MACE-MPA-0 (machine-learned potential) run on InNi4La2Si3 (P-4m2) finished: atomic volume = 17.4 A^3/atom
rMS-RPBEl run on Al5RuTi (P4/mmm) finished: atomic volume = 16.3 A^3/atom